DFT results

crystal	case	theory	remark	result
Bi-decorated bcc Mo Σ3(110) twist GB	areal solute density 1/0.84 nm⁻²	r²SCAN	not checked against measurements	free surface segregation energy E_seg (bulk Mo substitutional reference, as-cleaved solute site, exothermic negative) -3.92 eV
Zn at the Mo/TiN coincidence phase boundary, (110) plane of Mo against the N-terminated (111) plane of TiN	one solute per 0.98 nm² of interface, lattice-matched at 14:13 surface cells with a 0.8° twist, mismatch strain of 0.2% and -2.7% taken up by TiN	r²SCAN	not checked against measurements; an idealized interface, with no sites tried inside the TiN; the fracture surfaces are metastable	ΔE_seg (free surface) for a solute moving from a bulk Mo substitutional site onto the TiN fracture surface, negative if bound -1.39 eV